DFT results

Task: estimate the hybrid DFT (HSE06) result for Mg on Al's site next to Zn on Al's site in wurtzite AlN in P63mc (in its lowest form at each charge) (remark: not checked against measurements).
Answer: lowest principal value of the elastic dipole (positive if it expands the crystal) (charge -1, Fermi level at the valence band top) 1.5 eV, middle principal value of the elastic dipole (positive if it expands the crystal) (charge -1, Fermi level at the valence band top) 17.6 eV and highest principal value of the elastic dipole (positive if it expands the crystal) (charge -1, Fermi level at the valence band top) 17.9 eV

Task: estimate the DFT (r2SCAN) result for tin at an interstitial site (Sn_i) in θ-alumina (in the lowest form on its migration path) (remark: a rival form or path lies close; not checked against measurements).
Answer: lowest principal value of the elastic dipole (positive if it expands the crystal) (charge 0) 18.1 eV, middle principal value of the elastic dipole (positive if it expands the crystal) (charge 0) 33.5 eV and highest principal value of the elastic dipole (positive if it expands the crystal) (charge 0) 56.8 eV

Task: estimate the DD-r2SCAN result for the oxygen–aluminum complex (O_i–Al_Si) in 4H-silicon carbide (in its lowest form at each charge) (remark: not checked against measurements).
Answer: lowest principal value of the elastic dipole (positive if it expands the crystal) (charge +1, Fermi level at the valence band top) 10.5 eV, middle principal value of the elastic dipole (positive if it expands the crystal) (charge +1, Fermi level at the valence band top) 15.0 eV and highest principal value of the elastic dipole (positive if it expands the crystal) (charge +1, Fermi level at the valence band top) 29.4 eV

Q: What does hybrid DFT (HSE06) give for the sulfur–iron complex (SN–FeGa) in wurtzite gallium nitride (in its lowest form at each charge) (remark: not checked against measurements)?
A: The lowest principal value of the elastic dipole (positive if it expands the crystal) (charge 0) is 15.7 eV, the middle principal value of the elastic dipole (positive if it expands the crystal) (charge 0) is 17.5 eV and the highest principal value of the elastic dipole (positive if it expands the crystal) (charge 0) is 18.7 eV.